Crystal; Case; Theory; Remark; Result
an adatom of Bi on free-standing monolayer 2H-WS2; -; HSE06; not checked against measurements; binding energy of the free neutral atom to the sheet (positive if bound) 0.04 eV
pristine Rh(111); "Al atom (in AlCl2; bonded to 2 Cl, and to 3 Rh of the surface) of the adsorbed product of the step AlCl3 → AlCl2* + Cl*, adsorption density 1.01 nm⁻²"; r2SCAN on r2SCAN+rVV10 geometries; the product may have lower forms; "ground-state partial charge on Al from Bader analysis 2.14 e; QTAIM charge of Al in the presence of the core hole, including the hole's charge 1.50 e; ΔN_Bader of the adsorbate (core-hole state minus ground state, overestimates charge transfer) 1.45"